Computed values

According to TASK, an N dangling bond (backed by three Ga) with S in place of the N near the interface of SiO2 on the polar faces of GaN (depth 1.0 Å in the GaN, N-polar (0001̄) face against SiO₂, interface 2) (remark: one site in one model; shallow levels aren't counted) has a stable charge across the gap of GaN of 0.00 e.
According to HISS, an N dangling bond (backed by three Ga) with O in place of the N near the interface of Al2O3 on GaN(0001) (depth 1.2 Å in the GaN, N-polar (0001̄) face against Al₂O₃, interface 2) (remark: one site in one model; shallow levels aren't counted) has a stable charge across the gap of GaN of 0.00 e.
According to HISS, an N vacancy with added O near the interface of pseudomorphic Al0.25Ga0.75N on GaN(0001) (1.6 Å into the GaN from interface 1, the Ga face, (0001), of GaN against Al0.25Ga0.75N) (remark: one site in one model; shallow levels aren't counted) has a stable charge across the gap of GaN of 1 e.
According to HISS, a Si dangling bond (backed by three N) with added OH near the interface of Si3N4 on the polar faces of GaN (depth 1.0 Å in a-Si₃N₄ from interface 2 with the N face (0001̄) of GaN) (remark: one site in one model; shallow levels aren't counted; a lower structure may be missing) has a stable charge across the gap of GaN of 0.00 e.